With LAK, we obtain for Pb4HgS5 (I4) an electron band mass of 0.27 m_0.